First-principles data

formula & system & theory & remark & reaction energy ΔE for passivation with Br$_{2}$ molecules as the atom reservoir (ΔE < 0 if exothermic, E$_{F}$ at midgap in 4H-SiC) [eV] & passivation reaction energy (negative if exothermic) from HBr, releasing 1/2 H$_{2}$, Fermi level at mid-gap of 4H-SiC [eV] \\
\hline
carbon dangling bond (three silicon neighbors) with added bromine near the interface between SiO$_{2}$ and the polar faces of 4H-SiC & at a depth of 0.9 Å in 4H-SiC, measured from interface 2 between its C face (000-1) and SiO$_{2}$ & HSE06 hybrid DFT & one site in one model; the site was built around H, so may be tight; a lower structure may be missing; its depth differs with its charge; not checked against measurements & -0.25 & 0.29 \\